Calculated properties

r²SCAN+rVV10 run on hexagonal Cs3AuPo [P6_3/m, hexagonal] finished: N_5d(EF) of Au in states/(eV·Au atom) = 0.029, N_6p(EF) of Po in states/(eV·Po atom) = 0.064
r2SCAN run on trigonal Rb3Ag2F9 [P-3m1, trigonal] finished: magnetic moment = 0.0 μB per atom